Formula & Space group & Case & Method & Remark & Result \\
\hline
Cs2CaCd2S4 & C2/m & - & r2SCAN+SOC & - & average volume per atom 29 Å^3/atom \\
NaTlMnH$_6$ & F$\bar{4}$3m & - & TASK & not the ground state & electron effective mass m* 0.54 m_e \\
Sc$_5$Pt$_4$In & P4/mmm & - & r2SCAN & - & average volume per atom 19 Å^3/atom \\
ScSi2 & Cmcm & +3% shear strain between [010] and [100] & HSEsol & - & DOS near E$_F$ (about ±0.2 eV) 0.289 states/eV per atom; total energy per atom referenced to zero strain 4.454 meV/atom; shear stress 2.866 GPa \\
Ge2PbC2 & Ima2 & - & PBEsol & - & formation energy from the elements 0.7 eV per atom \\
HMnOI & Pmc2$_1$ & - & r2SCAN & - & distance from I to its farthest first-shell neighbor 2.973 angstrom \\
Ti$_2$NbNi$_3$Cu$_3$Al$_3$ & Imm2 & at 20 GPa & r2SCAN & - & DOS near E$_F$ (about ±0.4 eV) 0.310 states/eV per atom \\
Nb$_2$PtPd$_3$ & Pmm2 & - & r2SCAN-L & doubtful: it includes the strain energy of another functional's geometry & formation energy from the elements -0.5 eV per atom \\